| crystal | symmetry | system | method | remark | core-level As 3d binding-energy shift (relative to As on C's site at charge +1) [eV] |
|---|---|---|---|---|---|
| C | Fd-3m | As on C's site next to Be on C's site, charge +1, atom: As with 6 C at 1.84 to 2.30 Å and 1 Be at 1.97 Å, part of the defect | HSE06 ΔSCF on r2SCAN geometries | such values missed their lab check; one k-point can split like atoms by about 0.3 eV | -0.06 |